Computed values

pristine Ir(111), surface Ir atom (bonded to 9 Ir, and to N of the adsorbate; 0.1 Å above the adsorbate-free surface's top heavy atom) beside reacted SiH2(NMe2)2 (split into C4H12N2Si (on Ir) and 2 × H (on Ir)), adsorbate coverage of 0.98 per nm² by r2SCAN ΔSCF on r2SCAN+rVV10 geometries (remark: its lab check passed, but had no case like this; other products may be lower) => binding energy of the Ir 4f7/2 photoemission line (zero at the Fermi level, calibrated using one measured line) 60.69 eV, Ir 4f7/2 binding energy shift relative to the substrate peak -0.12 eV, Ir 4f7/2 initial-state shift vs. the substrate line -0.21 eV, core-hole screening contribution to the Ir 4f7/2 BE shift relative to the substrate signal 0.09 eV